[harmonic transition-state theory on optB88-vdW//rev-vdW-DF2] surface reaction Co(CO)4_ads → Co(CO)3_ads + CO_ads at the Co/Si-terminated (100) surface of CoSi (remark: the same calculation in rev-vdW-DF2 missed its lab check on barriers; it probably has a faster way to split; no saddle was found on the path; a reactant or product has no intact minimum): log10 of the reverse rate constant in s⁻¹ at 300 °C, per site at unit coverages = -1.0
[harmonic transition-state theory on optB88-vdW//rev-vdW-DF2] SiClI2* dissociation to SiClI* + I* on Si-terminated RhSi(011), a MnP-type structure indexed with b < a < c (remark: the same calculation in rev-vdW-DF2 missed its lab check on barriers; no saddle, as the path falls straight to the products; a reactant or product has no intact minimum): log10 of the reverse rate constant in s⁻¹ at 300 °C, per site at unit coverages = 8.1
[harmonic transition-state theory on r2SCAN+rVV10//rev-vdW-DF2] the reaction Ti(N(CH3)2)2Cl2* + Al(N(CH3)2)2* → Al(N(CH3)2)2Cl* + Ti(N(CH3)2)2Cl* on Al-terminated γ-TiAl(110) (remark: the same calculation in rev-vdW-DF2 missed its lab check on barriers; the energy of spin polarization is rev-vdW-DF2's; close to its periodic image, so may depend on the cell's size; the slab's lower magnetic state isn't used): log10 of the reverse rate constant in s⁻¹ at 300 °C, per site at unit coverages = 5.9
[harmonic transition-state theory on rev-vdW-DF2] the reaction Al(CH3CH(CH2)CH3)3Cl* + Rh(PF3)2* → Al(CH3CH(CH2)CH3)2Cl* + Rh(CH3CH(CH2)CH3)(PF3)2* on Al/Rh-terminated RhAl(110) (remark: this method missed its lab check on barriers; an adsorbate has partly split): log10 of the reverse rate constant in s⁻¹ at 300 °C, per site at unit coverages = -2.2
[harmonic transition-state theory on optB88-vdW//rev-vdW-DF2] reaction Cu(iPr-amd)* + H* → Cu* + HiPr-amd* on Al-terminated θ-CuAl2(001), HiPr-amd: N,N'-diisopropylacetamidine, iPr-amd: N,N'-diisopropylacetamidinate (remark: the same calculation in rev-vdW-DF2 missed its lab check on barriers; the surface itself rearranges; the saddle is only one stage's, and another may be higher; DFT didn't follow the whole path): log10 of the reverse rate constant in s⁻¹ at 300 °C, per site at unit coverages = 3.6
[harmonic transition-state theory on RPBE//rev-vdW-DF2] the reaction MoO2Br2* + SiCl3* → MoO2Br* + SiBrCl3* on Si-terminated tetragonal MoSi2(112) (remark: the surface itself rearranges; further bonds break past the saddle): log10 of the reverse rate constant in s⁻¹ at 300 °C, per site at unit coverages = 4.5
[harmonic transition-state theory on r2SCAN+rVV10//rev-vdW-DF2] *CH3N → *CH3 + *N on C54-TiSi2(111) (Si-terminated) (remark: the same calculation in rev-vdW-DF2 missed its lab check on barriers; a lower minimum than the products' lies just after the saddle): log10 of the reverse rate constant in s⁻¹ at 300 °C, per site at unit coverages = -4.9
[harmonic transition-state theory on rev-vdW-DF2] reaction Mo(N(CH3)2)2(NH3)* → Mo(N(CH3)2)2* + NH3* on Mo/N-terminated β-Mo2N(001) (remark: this method missed its lab check on barriers; the program warned about an electronic state): log10 of the reverse rate constant in s⁻¹ at 300 °C, per site at unit coverages = 4.4